Ti4ZnSi7 [I-4m2]
functional: r2SCAN
CIE 1976 lightness: 77
a*: 0.00
b* value: 2
CIELAB chroma: 2

trigonal AsBiHg [P3m1]
functional: r2SCAN+rVV10
bulk modulus K: 30 GPa

rhombohedral Ca$_3$LiO$_6$Sb [R-3c]
functional: r2SCAN shifted to the HSE06 gap
n$_∞$: 1.81
ε$_∞$: 3.28
refractive index at 589 nm: 1.84
static electronic birefringence: 0.005
birefringence Δn at 589 nm: 0.006
Abbe number V$_d$: 48

Co2 Dy1 Ge2 [No. 139]
functional: r2SCAN
volume-normalized absorption cross section of a small nanosphere in water (400–700 nm): 17 μm²/μm³
volume-normalized absorption cross section of a small nanosphere in water (700–1350 nm): 8.3 μm²/μm³

orthorhombic Ag$_2$BaNb$_2$O$_7$ [Imm2]
functional: r2SCAN shifted to the HSE06 gap
photon energy hν at the 1 per micron onset of direct absorption: 3.16 eV
theoretical E$_{onset}$ − E$_g$: 0.24 eV
photon energy hν at the 10 per micron onset of direct absorption: 4.14 eV
linear absorption coefficient (direct transitions, 589 nm): 0.00 per μm
ideal solar cell efficiency for a 0.5 μm thick absorber with direct absorption only: 3.7 %

orthorhombic GaMg$_2$N$_4$Ta [Pmn2$_1$]
functional: r2SCAN
m$_h$* (∥ c): 1.7 m₀
m$_h$* along a: 1.9 m₀
m$_h$* along b: 2.6 m₀

rhombohedral Ag$_2$CdCl$_6$Pb [R-3]
functional: r2SCAN+rVV10
average electron effective mass: 0.63 m₀

tetragonal Sb$_2$Zn$_3$ [P-42$_1$m]
functional: r2SCAN
closest Zn–Sb contact distance: 2.63 angstrom

monoclinic CaO$_3$Se [P2$_1$/c]
functional: r2SCAN+rVV10
calcium electric field gradient (V$_{zz}$): 3.43 ×10²¹ V/m²
asymmetry parameter η of the Ca EFG tensor: 0.39
Ca quadrupolar coupling constant C$_Q$ (absolute value): 3.38 MHz
highest-frequency Ca NQR line: 0.713 MHz
selenium electric field gradient (V$_{zz}$): -36.8 ×10²¹ V/m²
asymmetry parameter η of the Se EFG tensor: 0.12

Na2In(CO3)(PO4) [P21/m]
functional: r2SCAN
P 3p orbital occupancy per atom: 1.0
P 3p-band center vs. VBM (occupied states): -5.51 eV
O 2p orbital occupancy per atom: 4.9
O 2p-band center vs. VBM (occupied states): -3.10 eV

monoclinic AgBr$_6$K$_2$Tl$_3$ [C2/m]
functional: r2SCAN+rVV10
hull distance: 40 meV per atom
cohesive energy of the solid: 2.92 eV atom⁻¹
mass per unit volume: 5.37 g/cm3
spin-orbit-corrected formation energy per atom: -1.132 eV atom⁻¹

K2TlCd2F7 [I4/mmm]
functional: HSE06
theoretical energy gap: 5.77 eV

trigonal LiNaO$_4$S
functional: r2SCAN
average QTAIM atomic volume of Na: 8.6 Å3
average QTAIM atomic volume of Li: 3.2 Å3
average QTAIM atomic volume of S: 3.4 Å3
average QTAIM atomic volume of O: 16.7 Å3

MnIn2F5 [Pbcn]
functional: r2SCAN+U
mean Bader charge on manganese atoms: 1.64 e
mean Bader charge on indium atoms: 1.24 e
mean Bader charge on fluorine atoms: -0.83 e

rhombohedral CsRhS$_2$ [R-3m]
functional: r2SCAN
Cs 5p orbital occupancy per atom: 5.9
Cs 5p-band center vs. VBM (occupied states): -9.50 eV
Rh 4d orbital occupancy per atom: 7.9
Rh 4d-band center vs. VBM (occupied states): -2.35 eV
S 3p orbital occupancy per atom: 4.7
S 3p-band center vs. VBM (occupied states): -3.19 eV

tetragonal BaBrF$_5$Pb$_2$ [P4/nmm]
functional: r2SCAN shifted to the HSE06 gap
n$_∞$: 1.89
ε$_∞$: 3.57
refractive index at 589 nm: 1.94
static electronic birefringence: 0.036
birefringence Δn at 589 nm: 0.044
Abbe number V$_d$: 26